First-principles data

## Fe3CoNi3 (100) surface [Imm2], d_slab = 3.7 Å
DFT-PBEsol results
mean distance to the nearest neighbour: 2.331 Å
distance between the film's outermost nuclei: 2.322 Å
shortest distance between two atoms: 2.200 Å

## Li4NH [I41/a], (001) surface, 7.4 Å film
DFT-r2SCAN results
ionization energy: 2.44 eV

## wurtzite GaN (11-20) surface [P63mc], d_slab = 14.3 Å
WC results
calculated smallest direct gap: 1.911 eV
measured: bulk GaN (2H, P63mc): band gap 3.4 eV

## OsGa3 (001) surface [P42/mnm], d_slab = 6.7 Å
DFT-r2SCAN results
work function: 4.65 eV

## GeSi2C2Sn [P3m1], Ga substituting for Ge, 1 in 4
TPSS results
density of states within about 0.4 eV of the Fermi level: 0.126 states/eV per atom

## Pt2Se3Te, sheet
DFT-r2SCAN results
remark: doubtful
ionization energy: 5.73 eV

## NaSn2 [C2/m], neutral sodium interstitial (Na_i), 24 atoms/cell
DFT-PBEsol results
largest shift of a host atom: 0.790 Å

## Ga3Te2S, isolated sheet
DFT-PBEsol results
highest zone-centre vibration of the computed cell: 318.4 cm⁻¹